FeCo9 in No. 187, [1-100] axis strained uniaxially by +3%
functional: GGA-PBEsol
near-Fermi-level density of states (DOS, window half-width ≈ 0.2 eV): 0.941 states/eV per atom
spin polarisation near the Fermi level: -63.28 %
largest atomic spin magnetic moment: 2.481 μB

PbSnBi2 in No. 160
functional: GGA-PBE
near-Fermi-level density of states (DOS, window half-width ≈ 0.2 eV): 0.521 states/eV per atom
Fermi-surface average of v_F: 10.19 10⁵ m/s

ordered Pd2Ge0.5Si0.5 in No. 187, pressure: 2.5 GPa
functional: WC
near-Fermi-level density of states (DOS, window half-width ≈ 0.2 eV): 0.461 states/eV per atom

ZrTa2 in No. 139, [001] axis strained by +3%, remaining dimensions unchanged
functional: GGA-PBEsol
near-Fermi-level density of states (DOS, window half-width ≈ 0.2 eV): 1.271 states/eV per atom
elastic strain energy: 11.25 meV atom⁻¹
uniaxial stress (+ tensile, − compressive): 6.125 GPa

Ir2Cu in No. 225, pressure: 20 GPa
functional: LDA
near-Fermi-level density of states (DOS, window half-width ≈ 0.2 eV): 1.320 states/eV per atom
Fermi-surface average of v_F: 3.839 10⁵ m/s

Sc2CO in No. 187
functional: TPSS
near-Fermi-level density of states (DOS, window half-width ≈ 0.2 eV): 0.060 states/eV per atom

GePb3C3Sn in No. 6, +2% isotropic strain within the (100) plane
functional: GGA-PBEsol
near-Fermi-level density of states (DOS, window half-width ≈ 0.2 eV): 0.190 states/eV per atom
elastic strain energy: 7.654 meV atom⁻¹
avg. in-plane stress (+ = tension): 2.966 GPa

fluorite-type CoSi2 in Fm-3m
functional: GGA-PBEsol
near-Fermi-level density of states (DOS, window half-width ≈ 0.2 eV): 0.339 states/eV per atom
Fermi-surface average of v_F: 7.559 10⁵ m/s
G_H: 72.93 GPa
Hill-averaged Young's modulus: 194.5 GPa
elastic stiffness c11: 262.2 GPa
elastic stiffness c12: 160.9 GPa
expt.: Young's modulus 160 GPa, C11 225 GPa (single crystal, 298 K, ultrasonic), C12 138 GPa (single crystal, 298 K, ultrasonic)